Computed values

compound & space group & case & method & strain energy per atom [meV per atom] & average in-plane normal stress (+ tensile, − compressive) [GPa] \\
\hline
rhombohedral BSe & R-3m & (0001) biaxial strain, ε = -0.8% & r2SCAN+D3(BJ) & 1.811 & -2.336 \\